At the PBEsol on HSE06 geometries level, Al on Si's site next to interstitial Na in α-quartz SiO2 in P3221 (charge -1, spin 1/2, about C1 symmetry, nucleus: Na with 6 O at 2.19 to 2.43 Å, part of the defect, 2.7 Å from the atom with the most spin) (remark: this charge is never the stable one; the isotropic part lacks core polarization) shows an isotropic ²³Na HFCC of 14.7 MHz and an anisotropic ²³Na hyperfine constant b (A∥ = a + 2b) of 0.42 MHz.